Computed values

| Compound | Case | Functional | Remark | Result |
|---|---|---|---|---|
| clean Si(001)-2×1, with its top layer of Ge | reaction As (second layer) + Ge (top layer) → As (top layer) + Ge (second layer) (direct exchange between the top two layers; the two bonded atoms swap places directly, with no adatom or vacancy to help), 2.36 nm² cell | rev-vdW-DF2//r2SCAN+rVV10 | not checked against measurements; its electronic state is in doubt | activation energy barrier (Ea) 1.29 eV; ΔE‡_rev 1.68 eV |
| wurtzite CoO(0001) with 5.7 bridging OH per nm² (a model of native cobalt oxide) | reaction O-H* + Ru(dmbd)(CO)3 → O-Ru(CO)3(dmbd·H)* (Ru(dmbd)(CO)3 = tricarbonyl(2,3-dimethylbutadiene)ruthenium), 1.40 nm² supercell | optB88-vdW//r2SCAN+rVV10 | r2SCAN+rVV10 missed its lab check on barriers; a lower path may exist; this method nearly closes the oxide's gap | activation energy Ea referenced to the adsorbed state 1.57 eV; energy of the transition state with respect to the separated reactants 0.81 eV |
| pristine InP(110) | reaction H2S(g) → SH* + H* (dissociative adsorption; SH goes to the In atom and H to the P atom) at two bonded surface atoms (bare In and bare P), 1.47 nm² supercell | r2SCAN+rVV10 | this method missed its lab check on barriers | forward barrier from the adsorbed state 0.86 eV; barrier height measured from the separated reactants -0.03 eV; barrier ΔE‡ to the back reaction 1.12 eV |
| otherwise clean (101̄0)-oriented GaN surface | reaction H2(g) + CH3* → H* + CH4(g) (exchange with a surface group; the molecule's H atom bonds to the surface group's C atom, and the rest of the molecule stays on the surface) at a surface Ga atom, H bonded to a neighbouring N, A = 1.32 nm² per cell | rev-vdW-DF2//r2SCAN+rVV10 | not checked against measurements | Ea (relative to the adsorbed state) 1.13 eV; ETS − E(separated reactants) 1.02 eV; Ea,rev (from adsorbed products) 0.89 eV; overall energy barrier including desorption (largest rise from any state to a later one) 1.13 eV |
| tetragonal SrTiO₃(001) (clean, TiO₂-terminated) | etch step NF3(g) → F (on 1 Ti) + NF2 (on 1 Ti), where the NF2 is held only through its F, with no bond from its N to the surface (NF3 breaking its N-F bond), 1.21 nm² surface cell | rev-vdW-DF2//r2SCAN+rVV10 | not checked against measurements; its electronic state is in doubt | activation energy Ea, referenced to the adsorbed state 0.24 eV; ETS − E_separated reactants -0.10 eV; maximum energy climb along the reaction path, from any state to a later one 0.24 eV |
| amorphous Al2O3 with 7.2 OH per nm² | reaction BuCCH → C6H9* + H* (by C-H scission; BuCCH = 1-hexyne), 1.11 nm² cell | r2SCAN+rVV10 | this method missed its lab check on barriers; a lower path may exist; includes a surface proton's move; one patch of a glass that a learned potential made; the slab has a lower form | activation energy Ea referenced to the adsorbed state 1.32 eV |
| otherwise H-covered Si(110) | reaction AsH3(g) → AsH2* + H* (dissociative adsorption) at two bonded surface atoms (bare Ge and bare Ge), 1.25 nm² cell | r2SCAN+rVV10 | this method missed its lab check on barriers | Ea (relative to the adsorbed state) 0.61 eV; ETS − E(separated reactants) -0.07 eV; ΔE‡_rev 1.85 eV |
| OH-terminated amorphous InGaZnO₄ (6.9 OH nm⁻²) | reaction OH* + N2H4 → NHNH2* + H2O (surface group's replacement), 1.16 nm² supercell | HSE06-D3(BJ)//r2SCAN+rVV10 | not checked against measurements; a higher saddle may lie on the way; one patch of a glass that a learned potential made; the barrier may be largely the molecule's release from another site | forward barrier from the adsorbed state 1.13 eV; barrier height measured from the separated reactants -0.12 eV; activation barrier for the reverse reaction, starting from the adsorbed products 0.89 eV; overall energy barrier including desorption (largest rise from any state to a subsequent one) 1.13 eV |